C (Fd-3m), N substituting for C, 1.85% N | non-SCC DFTB (tight binding) | calculated width of the largest electronic gap close to E_F: 7.713 eV | calculated energy gap between occupied and unoccupied states: 0.000 eV [experiment: undoped C (diamond, Fd-3m): band gap = 5.4 eV (300 K)]
monoclinic AlIn₃Sc₂N₆ (Pm), neutral Sc vacancy (site 1 of 2), 24-site supercell | GGA-PBEsol (remark: doubtful: the moment doesn't fit the electron count, so bands are partly filled on this k-mesh) | total spin moment per cell: 1.683 Bohr magnetons | max. atomic spin moment m_s: 0.234 Bohr magnetons